## La2Pd4InGe3 (P-4m2), neutral palladium-on-germanium antisite defect (Pd_Ge) (4-fold site), periodic cell with 30 atoms
r²SCAN results
density of states N(E) averaged over approximately EF ± 0.4 eV: 0.598 states/eV per atom

## Ca4LaY3Te8 (R-3m), bromine incorporated on the tellurium sublattice (Br_Te) (next to 3 Ca, 1 La and 2 Y), 1 out of 16
r2SCAN+SOC results
density of states N(E) averaged over approximately EF ± 0.4 eV: 0.449 states/eV per atom

## Zr7TaC4 (P3m1)
r²SCAN results
density of states N(E) averaged over approximately EF ± 0.4 eV: 0.741 states/eV per atom
mixing enthalpy with respect to P-3m1 Zr2C and P-3m1 Ta2C: 23.39 meV per atom

## ordered PtS0.25Se1.5Te0.25 (P1), antimony incorporated on the sulfur sublattice (Sb_S), 1 out of 4
r²SCAN results
density of states N(E) averaged over approximately EF ± 0.4 eV: 0.210 states/eV per atom

## SbP (P-1), neutral P interstitial, 36-atom cell
rVV10 results
density of states N(E) averaged over approximately EF ± 0.4 eV: 0.213 states/eV per atom

## CaNiGa6 (P4/mmm), neutral gallium vacancy (V_Ga) (5-fold site), periodic cell with 32 atoms
SG4 results
density of states N(E) averaged over approximately EF ± 0.4 eV: 0.327 states/eV per atom

## Ti3InN2 (P63/mmc)
OFR2 results
density of states N(E) averaged over approximately EF ± 0.4 eV: 0.529 states/eV per atom

## MgAuBiTe3 (P21/m), sodium incorporated on the magnesium sublattice (Na_Mg), 1 out of 4
GGA-PBEsol results
density of states N(E) averaged over approximately EF ± 0.4 eV: 0.113 states/eV per atom

## Sr3Ni4Cu4 (I-42m)
HISS results
density of states N(E) averaged over approximately EF ± 0.4 eV: 0.194 states/eV per atom

## Hf2ZrTaFe8 (P3m1), neutral Fe-on-Hf antisite (next to 12 Fe, 3 Hf and 1 Zr), 36-atom cell
GGA-PBEsol results
density of states N(E) averaged over approximately EF ± 0.4 eV: 1.112 states/eV per atom
spin polarization around the Fermi energy: -13.26 %
total magnetization of the cell: 35.38 μ_B
maximum spin magnetic moment on a single atom: 2.677 μ_B

## Hf4SnSe8Te2 (P3m1)
rVV10 results
density of states N(E) averaged over approximately EF ± 0.4 eV: 0.170 states/eV per atom

## Ti3Pd5 (P4/mmm), cadmium incorporated on the palladium sublattice (Cd_Pd) (next to 5 Pd and 5 Ti), x_Cd = 20%
mTASK results
density of states N(E) averaged over approximately EF ± 0.4 eV: 0.677 states/eV per atom